DFT results

| Compound | Space group | Case | Method | Remark | Result |
|---|---|---|---|---|---|
| ordered W$_{0.2}$Mo$_{0.8}$S$_{2}$ | Cm | - | rVV10 | - | hole eff. mass (directional harmonic avg.) 0.732 m_e; G$_{H}$ 36.48 GPa; VRH-averaged elastic modulus E 90.46 GPa; ν (Hill average) 0.240 |
| Mg2NiBr6 | C2/m | sheet, 1 layer | r²SCAN+rVV10 | - | hole eff. mass (directional harmonic avg.) 0.858 m_e; largest local magnetic moment (spin contribution) 1.552 μ_B |
| Cu4Ge2Se5S | P1 | - | DFT-HSE06 | - | hole eff. mass (directional harmonic avg.) 0.240 m_e; enthalpy of mixing ΔH$_{mix}$ from the Cc end members Cu$_{2}$GeSe$_{3}$ and Cu$_{2}$GeS$_{3}$ 12.18 meV/atom |
| W$_{3}$S$_{5}$Te | Cm | - | rev-vdW-DF2 | - | hole eff. mass (directional harmonic avg.) 0.845 m_e |
| Sr$_{3}$CaCu$_{2}$Sb$_{2}$ | P$\bar{4}$m2 | - | DFT-r2SCAN | - | hole eff. mass (directional harmonic avg.) 0.089 m_e; G$_{H}$ 23.34 GPa; VRH-averaged elastic modulus E 58.39 GPa; enthalpy of mixing ΔH$_{mix}$ from the Fm$\bar{3}$m end members Sr$_{2}$CuSb and Ca$_{2}$CuSb 8.972 meV/atom; ν (Hill average) 0.251; longitudinal sound velocity v$_{l}$ (polycrystalline) 3.819 km s⁻¹ |
| AgCrO$_{3}$F | C2/m | - | r²SCAN+D3(BJ) | doubtful | hole eff. mass (directional harmonic avg.) 2.583 m_e |
| ordered Hf$_{0.25}$Zr$_{0.75}$S$_{2}$ | R$\bar{3}$m | - | DFT (LDA) | - | hole eff. mass (directional harmonic avg.) 0.641 m_e; G$_{H}$ 19.51 GPa; VRH-averaged elastic modulus E 50.57 GPa; elastic constant C$_{11}$ 146.5 GPa; elastic constant C$_{12}$ 31.08 GPa |
| Rb$_{4}$AlIn$_{2}$GaAs$_{4}$O$_{2}$ | P1 | - | DFT-r2SCAN | doubtful | hole eff. mass (directional harmonic avg.) 0.430 m_e |
| Ga$_{2}$Al$_{3}$P$_{3}$Sb$_{2}$ | Imm2 | - | TASK | - | hole eff. mass (directional harmonic avg.) 0.260 m_e |
| Ba4Pb2HfO8 | I4/mmm | - | DFT-r2SCAN | - | hole eff. mass (directional harmonic avg.) 0.392 m_e |
| 2H-MoSSe | P6$_{3}$mc | - | rev-vdW-DF2 | - | hole eff. mass (directional harmonic avg.) 0.862 m_e |
| AgZnPS$_{4}$ | I$\bar{4}$ | - | DFT-HSE06 | - | hole eff. mass (directional harmonic avg.) 0.804 m_e |
| InSbO$_{3}$ | R$\bar{3}$ | two-dimensional crystal, 2L | DFT-r2SCAN | - | hole eff. mass (directional harmonic avg.) 2.064 m_e |
| ordered Li$_{2}$Te$_{0.25}$S$_{0.75}$ | Pm$\bar{3}$m | - | DFT-r2SCAN | - | hole eff. mass (directional harmonic avg.) 0.645 m_e |
| CsSnF2Br | Cm | - | DFT-r2SCAN | - | hole eff. mass (directional harmonic avg.) 0.840 m_e |
| NaLiMn$_{2}$Cl$_{6}$ | R3 | - | SCAN | doubtful | hole eff. mass (directional harmonic avg.) 3.474 m_e |